{"compound": "the reaction Ni(PF3)4(g) + SiH3N(CH3)2(g) → NiSi(s) + 4 PF3(g) + CH3NCH2(g) + 2 H2(g)", "method": "optB88-vdW//rev-vdW-DF2", "remark": "this method missed its lab check, putting depositions too far uphill", "reaction energy (electronic) [eV]": 2.33, "reaction free energy ΔG(T = 200 °C, p_i = 1 bar for each gas) [eV]": -1.54, "reaction free energy ΔG(T = 300 °C, p_i = 1 bar for each gas) [eV]": -2.24, "reaction free energy ΔG(T = 400 °C, p_i = 1 bar for each gas) [eV]": -2.94}
{"compound": "reaction Ir(EtCp)(cod)(g) + 15/2 N2H4(g) → Ir(s) + 15 HCN(g) + 18 H2(g)", "system": "cod: 1,5-cyclooctadiene", "method": "RPBE//rev-vdW-DF2", "remark": "this method missed its lab check, putting depositions too far uphill", "reaction energy (electronic) [eV]": 15.23, "reaction free energy ΔG(T = 200 °C, p_i = 1 bar for each gas) [eV]": -6.39, "reaction free energy ΔG(T = 300 °C, p_i = 1 bar for each gas) [eV]": -9.86, "reaction free energy ΔG(T = 400 °C, p_i = 1 bar for each gas) [eV]": -13.39}